Calculated properties

| Crystal | System | Functional | Result |
|---|---|---|---|
| gaseous SbHMe | name: hydrido(methyl)antimony | ωB97M-V//ωB97X-D3(BJ) | proportion of Sb 5p character in the vertically ionised molecular orbital 96 %; root-mean-square orbital radius r_rms of the electron removed by vertical ionization 1.7 Å |
| gaseous Sb(NH2)2 | name: diamidoantimony | ωB97M-V//ωB97X-D3(BJ) | proportion of Sb 5p character in the vertically ionised molecular orbital 79 %; proportion of N 2p character in the vertically ionised molecular orbital 16 %; root-mean-square orbital radius r_rms of the electron removed by vertical ionization 1.8 Å |
| gaseous SbEt | name: ethylantimony | ωB97M-V//ωB97X-D3(BJ) | proportion of Sb 5p character in the vertically ionised molecular orbital 96 %; root-mean-square orbital radius r_rms of the electron removed by vertical ionization 1.7 Å |
| gaseous SbI | name: antimony monoiodide | ωB97M-V//ωB97X-D3(BJ) | proportion of Sb 5p character in the vertically ionised molecular orbital 81 %; proportion of I 5p character in the vertically ionised molecular orbital 18 %; root-mean-square orbital radius r_rms of the electron removed by vertical ionization 1.9 Å |
| gaseous SbH2Me | name: dihydrido(methyl)antimony | ωB97M-V//ωB97X-D3(BJ) | proportion of Sb 5p character in the vertically ionised molecular orbital 64 %; proportion of Sb 5s character in the vertically ionised molecular orbital 16 %; proportion of H 1s character in the vertically ionised molecular orbital 10 %; proportion of C 2p character in the vertically ionised molecular orbital 9 %; root-mean-square orbital radius r_rms of the electron removed by vertical ionization 1.7 Å |
| gaseous SbEtCl2 | name: dichloro(ethyl)antimony | ωB97M-V//ωB97X-D3(BJ) | proportion of Sb 5p character in the vertically ionised molecular orbital 36 %; proportion of Cl 3p character in the vertically ionised molecular orbital 23 %; proportion of C 2p character in the vertically ionised molecular orbital 23 %; proportion of Sb 5s character in the vertically ionised molecular orbital 12 %; proportion of H 1s character in the vertically ionised molecular orbital 4 %; root-mean-square orbital radius r_rms of the electron removed by vertical ionization 2.1 Å |
| gaseous SbH2(tBu) | name: (tert-butyl)dihydridoantimony | ωB97M-V//ωB97X-D3(BJ) | proportion of Sb 5p character in the vertically ionised molecular orbital 58 %; proportion of C 2p character in the vertically ionised molecular orbital 22 %; proportion of H 1s character in the vertically ionised molecular orbital 9 %; proportion of Sb 5s character in the vertically ionised molecular orbital 9 %; root-mean-square orbital radius r_rms of the electron removed by vertical ionization 2.0 Å |
| gaseous SbMe2 | name: dimethylantimony | ωB97M-V//ωB97X-D3(BJ) | proportion of Sb 5p character in the vertically ionised molecular orbital 94 %; proportion of H 1s character in the vertically ionised molecular orbital 5 %; root-mean-square orbital radius r_rms of the electron removed by vertical ionization 1.7 Å |
| gaseous SbHF | name: fluorohydridoantimony | ωB97M-V//ωB97X-D3(BJ) | proportion of Sb 5p character in the vertically ionised molecular orbital 92 %; proportion of F 2p character in the vertically ionised molecular orbital 6 %; root-mean-square orbital radius r_rms of the electron removed by vertical ionization 1.6 Å |
| gaseous Sb4 | name: tetraantimony | ωB97M-V//ωB97X-D3(BJ) | proportion of Sb 5p character in the vertically ionised molecular orbital 98 %; root-mean-square orbital radius r_rms of the electron removed by vertical ionization 2.3 Å |
| gaseous SbH2Cl | name: chlorodihydridoantimony | ωB97M-V//ωB97X-D3(BJ) | proportion of Sb 5p character in the vertically ionised molecular orbital 45 %; proportion of Cl 3p character in the vertically ionised molecular orbital 26 %; proportion of Sb 5s character in the vertically ionised molecular orbital 15 %; proportion of H 1s character in the vertically ionised molecular orbital 13 %; root-mean-square orbital radius r_rms of the electron removed by vertical ionization 1.9 Å |
| gaseous SbEt3 | name: triethylantimony | ωB97M-V//ωB97X-D3(BJ) | proportion of Sb 5p character in the vertically ionised molecular orbital 60 %; proportion of C 2p character in the vertically ionised molecular orbital 18 %; proportion of Sb 5s character in the vertically ionised molecular orbital 13 %; proportion of H 1s character in the vertically ionised molecular orbital 6 %; root-mean-square orbital radius r_rms of the electron removed by vertical ionization 1.9 Å |